Computed values

- freestanding Hf0.5Zr0.5O2 membrane with (110) faces and 8 cation layers, derived from the monoclinic P21/c polymorph, layered Hf/Zr ordering, 3 adsorbed H2O per face, 38 Å² surface cell: r2SCAN+rVV10 (remark: not checked against measurements; sensitive to the arrangement of H) change from the bulk in the spacing between cation layers 7 and 8 (counted from the face with the higher vacuum level) 3.4 %
- acidic Hf–N hydrolysis of Hf(OH)3-NHHf(OH)3 (oxidized Hf nitride surface cluster) with H3O⁺(aq), 3 extra explicit H2O, [etchant] = 1 M, hydrolysis pathway: LC-ωPBE-D3(BJ)/SMD//B3LYP-D4 (remark: this method missed its lab check; the change with temperature is unreliable; rough, as its top isn't a saddle; the metal has fewer neighbors than in many solids, so may react far more easily than its film; the metal may hold too few waters; ωB97M-V's barriers on metals are below measured ones; forms with a further bridge, which can be much lower, were left out) log10 of the Eyring rate per bond in s⁻¹ (80 °C, 1 mol/L of etchant) 4.1, log10 of the Eyring rate per bond in s⁻¹ (160 °C, 1 mol/L of etchant) 5.9
- the reaction (Cp)* → cyclo[CCHCHCHCH]* + H* on Ni(111): harmonic transition-state theory on rev-vdW-DF2 (remark: this method missed its lab check on barriers) log10 of the forward rate constant in s⁻¹ (200 °C) 2.2, log10 of the forward rate constant in s⁻¹ (300 °C) 4.1, log10 of the forward rate constant in s⁻¹ (400 °C) 5.6, log10 of the backward rate constant in s⁻¹ (300 °C, per site at unit coverages) 9.2
- the reaction W(cyclo[CCHCHCHCHCH])* → W* + cyclo[CCHCHCHCHCH]* on Si-terminated tetragonal WSi2(112): harmonic transition-state theory on optB88-vdW//rev-vdW-DF2 (remark: the same calculation in rev-vdW-DF2 missed its lab check on barriers; only an estimate, as no saddle converged) log10 of the forward rate constant in s⁻¹ (200 °C) -4.6, log10 of the forward rate constant in s⁻¹ (300 °C) -1.3, log10 of the forward rate constant in s⁻¹ (400 °C) 0.9, log10 of the backward rate constant in s⁻¹ (300 °C, per site at unit coverages) 10.3